We ran r2SCAN+rVV10 on Pt on Mo's site in free-standing monolayer 2H-MoS2 (remark: a lower bound, as the guest's own compounds aren't counted; not checked against measurements) and found that its formation energy when neutral (Mo-rich, with Pt from fcc Pt) is 5.02 eV and its formation energy when neutral (S-rich, with Pt from fcc Pt) is 2.25 eV.

We ran HSE06 hybrid DFT on Sb_Se defect in a free-standing 2H-MoSe2 monolayer (remark: not checked against measurements) and found that its formation energy when neutral (from solid Sb and solid Se) is 2.18 eV.

We ran rev-vdW-DF2 on Cr_W defect in a free-standing 2H-WS2 monolayer (remark: not checked against measurements) and found that its formation energy when neutral (from bcc Cr and bcc W) is 0.56 eV.

We ran rev-vdW-DF2 on Mo interstitial impurity inside a free-standing trigonal-prismatic (2H) WSe2 monolayer (remark: the same atoms are lower as another defect; not checked against measurements) and found that its formation energy when neutral (from bcc Mo) is 5.11 eV.